First-principles data

According to LAK on r2SCAN geometries, an In atom (bonded to 5 O and 1 H; to 6 O without the defect; 2.05 Å from the defect) at an O vacancy holding one H (charge +1; as H on metal; the missing O was bonded to 3 In and 1 Ga; nearest metals Ga at 1.8 Å, In at 2.3 Å, In at 2.4 Å, Ga at 3.2 Å and In at 3.3 Å) in a-In-Ga-O (cation ratio In:Ga = 1:1) (remark: such values missed their lab check, which had only other elements; a learned potential made the glass) has a ¹¹⁵In C_Q of -168 MHz.
According to r²SCAN, the O₂ interstitial in amorphous InGaZnO₄ (charge 0, as a triplet O2 molecule, with O bonded to In at 2.62 Å, and O bonded to no metal) (remark: a learned potential made the glass) has a r(O–O) of 1.209 Å, a largest harmonic vibrational wavenumber with only the defect atoms free to move of 1550 cm⁻¹ and an average net Bader charge on that O of -0.06 e.
According to r2SCAN-D4//ωB97X-D3(BJ), the gas-phase protolysis Ir(acac)(CO)2 + HCl → IrCl(CO)2 + Hacac (Hacac: acetylacetone (enol), acac: acetylacetonate) (remark: the same calculation in ωB97M-V missed its lab check on activation energies; the saddle lies below the separated products) has an enthalpy of the singlet transition state relative to the separated reactants at 298 K of 59.2 kJ mol⁻¹.
According to r2SCAN+rVV10, a vacancy of Hf in free-standing monolayer 1T-HfS2 (remark: one charge is never the lowest in HSE06 (negative U); such values missed their lab check) has a (-1/-2) CTL above the VBM of 1.06 eV, a (-1/-2) CTL below the CBM of 0.56 eV and a vacuum-aligned ε(-1/-2) of -5.65 eV.
At the PBEsol level, rutile TiO₂ ((111) film at 0% biaxial strain, space group I212121, the ideal rutile cell's axes a ≤ b, single domain at 0 K and fixed strain) (remark: the same calculation in r2SCAN+rVV10 missed its lab check; its symmetry isn't settled; undoped rutile TiO2 comes out much too soft) shows an average total (electronic + ionic) dielectric constant of 482, an out-of-plane ε(0) of 600, a static dielectric tensor component ε_aa of 288, a static dielectric constant along b of 288 and a static permittivity ε_c of 870.
At the ωB97M-V//r2SCAN+rVV10 level, the etch reaction SrF2(s) + H(Me2amd)(g) → SrF(Me2amd)(g) + HF(g) (Me2amd = N,N'-dimethylacetamidinate) of bulk SrF2 (Fm-3m) (remark: only r2SCAN+rVV10 has a lab check's verdict) shows a ΔE_rxn per atom removed (overall reaction) of 5.00 eV.
At the PBEsol ΔSCF on r2SCAN+rVV10 geometries level, a C atom (in C7H12NOZr; bonded to 3 H and N; one of 2 alike) of the adsorbed product of the step O-Zr(C5H5)(NMe2)2* + H2O → O-Zr(C5H5)(NMe2)(OH)* + HNMe2 (earlier: ZrCp(NMe2)3 binds at O-H and loses NMe2 as HNMe2) on α-cristobalite SiO2(101) with 4.9 single silanols per nm² (coverage 0.61 per nm²) (remark: its lab check passed, but had no case like this; the product may have lower forms) shows a C 1s BE (vs. E_vac of the adsorbate-free surface, one-point calibration to experiment) of 291.04 eV.
At the optB88-vdW//rev-vdW-DF2 level, CH₂CH* → C₂H₂* + H* on Al/Rh-terminated RhAl(110) (remark: not checked against measurements) shows a reaction energy at infinite separation of the adsorbed species of -0.34 eV.